Computed values

rev-vdW-DF2 gives COOH adsorbed on Mo(111) a nearest-neighbour O_ads–Mo_surf distance of 2.14 angstrom, a nearest-neighbour C_ads–Mo_surf distance of 2.12 angstrom, a maximum O–C bond distance in the adsorbate of 1.42 angstrom and an O–H bond distance in the adsorbate of 0.98 angstrom.